DFT results

monoclinic Sc$_6$P$_2$SeS$_3$ (#12) was studied in DFT-r2SCAN, where its 44 component of the elastic stiffness tensor in Voigt notation equals 92.8 GPa, its 55 component of the elastic stiffness tensor in Voigt notation equals 56.3 GPa, its 66 component of the elastic stiffness tensor in Voigt notation equals 52.0 GPa, its 15 component of the elastic stiffness tensor in Voigt notation equals 18.2 GPa, its 25 component of the elastic stiffness tensor in Voigt notation equals -10.2 GPa and its 35 component of the elastic stiffness tensor in Voigt notation equals -6.3 GPa. Within r2SCAN+rVV10, monoclinic C$_{14}$H$_{10}$Li$_2$O$_6$ (#14) is found to have a 46 component of the elastic stiffness tensor in Voigt notation of -0.6 GPa. tetragonal Sc$_5$Cu$_4$Al (#123) was studied in DFT-r2SCAN, where its 11 component of the elastic stiffness tensor in Voigt notation equals 133 GPa, its 12 component of the elastic stiffness tensor in Voigt notation equals 69.5 GPa, its 13 component of the elastic stiffness tensor in Voigt notation equals 75.0 GPa, its 33 component of the elastic stiffness tensor in Voigt notation equals 126 GPa, its 44 component of the elastic stiffness tensor in Voigt notation equals 60.7 GPa and its 66 component of the elastic stiffness tensor in Voigt notation equals 58.6 GPa. Cu3Ge (Pm-3m) was studied in DFT-r2SCAN, where its 11 component of the elastic stiffness tensor in Voigt notation equals 195 GPa, its 12 component of the elastic stiffness tensor in Voigt notation equals 118 GPa and its 44 component of the elastic stiffness tensor in Voigt notation equals 61.2 GPa. orthorhombic HfSi (#63) was studied in DFT-r2SCAN, where its 11 component of the elastic stiffness tensor in Voigt notation equals 247 GPa, its 12 component of the elastic stiffness tensor in Voigt notation equals 75.0 GPa, its 13 component of the elastic stiffness tensor in Voigt notation equals 135 GPa, its 22 component of the elastic stiffness tensor in Voigt notation equals 362 GPa, its 23 component of the elastic stiffness tensor in Voigt notation equals 75.6 GPa and its 33 component of the elastic stiffness tensor in Voigt notation equals 274 GPa. Within DFT-r2SCAN, tetragonal La$_2$Nb$_2$O$_5$Se$_2$ (#139) is found to have a 11 component of the elastic stiffness tensor in Voigt notation of 244 GPa, a 12 component of the elastic stiffness tensor in Voigt notation of 99.4 GPa, a 13 component of the elastic stiffness tensor in Voigt notation of 60.3 GPa, a 33 component of the elastic stiffness tensor in Voigt notation of 132 GPa, a 44 component of the elastic stiffness tensor in Voigt notation of 32.4 GPa and a 66 component of the elastic stiffness tensor in Voigt notation of 81.2 GPa. monoclinic Sc$_8$Ni$_3$ (#12) was studied in DFT-r2SCAN, where its 44 component of the elastic stiffness tensor in Voigt notation equals 37.5 GPa, its 55 component of the elastic stiffness tensor in Voigt notation equals 17.8 GPa, its 66 component of the elastic stiffness tensor in Voigt notation equals 38.6 GPa, its 15 component of the elastic stiffness tensor in Voigt notation equals -1.8 GPa, its 25 component of the elastic stiffness tensor in Voigt notation equals -0.3 GPa and its 35 component of the elastic stiffness tensor in Voigt notation equals -6.1 GPa. monoclinic Ag$_3$AuZn (#12) was studied in DFT-r2SCAN, where its 44 component of the elastic stiffness tensor in Voigt notation equals 44.0 GPa, its 55 component of the elastic stiffness tensor in Voigt notation equals 17.3 GPa, its 66 component of the elastic stiffness tensor in Voigt notation equals 47.6 GPa, its 15 component of the elastic stiffness tensor in Voigt notation equals 8.0 GPa, its 25 component of the elastic stiffness tensor in Voigt notation equals -3.9 GPa and its 35 component of the elastic stiffness tensor in Voigt notation equals -5.4 GPa.